Simulation summary

According to optB88-vdW//rev-vdW-DF2, the reaction 2 MoOCl3(g) + Si2H6(g) → Mo(s) + MoO2Cl2(g) + 2 SiCl2(g) + 3 H2(g) (remark: this method missed its lab check, putting depositions too far uphill) has an electronic reaction energy ΔEr of 0.03 eV, a ΔG at 200 °C with each gas at 1 bar of -1.64 eV, a ΔG at 300 °C with each gas at 1 bar of -1.95 eV and a ΔG at 400 °C with each gas at 1 bar of -2.25 eV.
According to rev-vdW-DF2, W(CH3)6(g) → W(s) + 6 CH3(g) (remark: this method missed its lab check, putting depositions too far uphill) has an electronic reaction energy ΔEr of 7.52 eV, a ΔG at 200 °C with each gas at 1 bar of 3.20 eV, a ΔG at 300 °C with each gas at 1 bar of 2.43 eV and a ΔG at 400 °C with each gas at 1 bar of 1.66 eV.
At the optB88-vdW//rev-vdW-DF2 level, the reaction Ir(cod)Cp(g) + 1/2 chd(g) → Ir(s) + cod(g) + 1/2 C6H6(g) + CpH(g) (chd: 1,3-cyclohexadiene, cod: 1,5-cyclooctadiene) (remark: this method missed its lab check, putting depositions too far uphill) shows an electronic reaction energy ΔEr of -0.34 eV, a ΔG at 200 °C with each gas at 1 bar of -1.29 eV, a ΔG at 300 °C with each gas at 1 bar of -1.47 eV and a ΔG at 400 °C with each gas at 1 bar of -1.66 eV.
At the RPBE//rev-vdW-DF2 level, the reaction Co(iPr-amd)2(g) + 4 SiH3Cl(g) → CoSi2(s) + 2 CH3CCH(g) + 2 SiCl2(g) + 4 CH3CN(g) + C2H4(g) + 11 H2(g) (iPr-amd: N,N'-diisopropylacetamidinate) (remark: this method missed its lab check, putting depositions too far uphill) shows an electronic reaction energy ΔEr of 9.18 eV, a ΔG at 200 °C with each gas at 1 bar of -2.99 eV, a ΔG at 300 °C with each gas at 1 bar of -5.12 eV and a ΔG at 400 °C with each gas at 1 bar of -7.26 eV.
According to rev-vdW-DF2, the reaction Ir(EtCp)(cod)(g) + Al(C2H5)3(g) → IrAl(s) + cyclo[C(CCH2)CHCHCHCH](g) + 7 C2H4(g) + H2(g) (cod: 1,5-cyclooctadiene) (remark: this method missed its lab check, putting depositions too far uphill) has an electronic reaction energy ΔEr of 5.01 eV, a ΔG at 200 °C with each gas at 1 bar of -1.02 eV, a ΔG at 300 °C with each gas at 1 bar of -2.13 eV and a ΔG at 400 °C with each gas at 1 bar of -3.22 eV.
According to optB88-vdW//rev-vdW-DF2, the reaction Co(acac)3(g) + Al(CH3CH(CH2)CH3)3(g) → CoAl(s) + 3 CH3C(CH2)CH3(g) + 3 CH3CCH(g) + 6 CO(g) + 6 H2(g) (acac: acetylacetonate) (remark: this method missed its lab check, putting depositions too far uphill) has an electronic reaction energy ΔEr of 15.79 eV, a ΔG at 200 °C with each gas at 1 bar of 2.11 eV, a ΔG at 300 °C with each gas at 1 bar of -0.30 eV and a ΔG at 400 °C with each gas at 1 bar of -2.71 eV.
At the optB88-vdW//rev-vdW-DF2 level, the reaction NbF5(g) + 9/2 SiH3N(CH3)2(g) → NbSi2(s) + 9/2 CH3NCH2(g) + 5/2 SiF2(g) + 9 H2(g) (remark: this method missed its lab check, putting depositions too far uphill) shows an electronic reaction energy ΔEr of 7.11 eV, a ΔG at 200 °C with each gas at 1 bar of -0.42 eV, a ΔG at 300 °C with each gas at 1 bar of -1.75 eV and a ΔG at 400 °C with each gas at 1 bar of -3.08 eV.
According to optB88-vdW//rev-vdW-DF2, the reaction PtSi(s) + Pt(CH3)2(cod)(g) → Pt2Si(s) + 11/2 C(s) + 9/2 CH4(g) (cod: 1,5-cyclooctadiene) (remark: this method missed its lab check, putting depositions too far uphill) has an electronic reaction energy ΔEr of -5.32 eV, a ΔG at 200 °C with each gas at 1 bar of -7.75 eV, a ΔG at 300 °C with each gas at 1 bar of -8.21 eV and a ΔG at 400 °C with each gas at 1 bar of -8.64 eV.
According to optB88-vdW//rev-vdW-DF2, the reaction Ru(EtCp)(dmpd)(g) + 38 O3(g) → Ru(s) + 14 CO2(g) + 38 O2(g) + 10 H2O(g) (dmpd: 2,4-dimethylpentadienyl) (remark: this method missed its lab check, putting depositions too far uphill) has an electronic reaction energy ΔEr of -130.34 eV, a ΔG at 200 °C with each gas at 1 bar of -145.68 eV, a ΔG at 300 °C with each gas at 1 bar of -149.02 eV and a ΔG at 400 °C with each gas at 1 bar of -152.26 eV.
At the RPBE//rev-vdW-DF2 level, the reaction [Al(N(CH3)2)3]2(g) + Ti(N(CH3)2)2Cl2(g) → TiAl(s) + Al(N(CH3)2)Cl2(g) + 1/2 HN(CH3)2(g) + 13/2 CH3NCH2(g) + 3 H2(g) (remark: this method missed its lab check, putting depositions too far uphill) shows an electronic reaction energy ΔEr of 8.79 eV, a ΔG at 200 °C with each gas at 1 bar of 0.98 eV, a ΔG at 300 °C with each gas at 1 bar of -0.40 eV and a ΔG at 400 °C with each gas at 1 bar of -1.78 eV.
According to r2SCAN+rVV10//rev-vdW-DF2, the reaction TaF5(g) + H2(g) + NH3(g) → TaN(s) + 5 HF(g) (remark: this method missed its lab check, putting depositions too far uphill) has an electronic reaction energy ΔEr of 3.77 eV, a ΔG at 200 °C with each gas at 1 bar of 2.64 eV, a ΔG at 300 °C with each gas at 1 bar of 2.40 eV and a ΔG at 400 °C with each gas at 1 bar of 2.16 eV.
According to rev-vdW-DF2, the reaction 7/2 [AlH(CH3)2]2(g) + TiF4(g) → TiAl2(s) + 4 Al(CH3)2F(g) + AlH2(CH3)(g) + 5 CH4(g) (remark: this method missed its lab check, putting depositions too far uphill) has an electronic reaction energy ΔEr of -1.54 eV, a ΔG at 200 °C with each gas at 1 bar of -4.86 eV, a ΔG at 300 °C with each gas at 1 bar of -5.58 eV and a ΔG at 400 °C with each gas at 1 bar of -6.28 eV.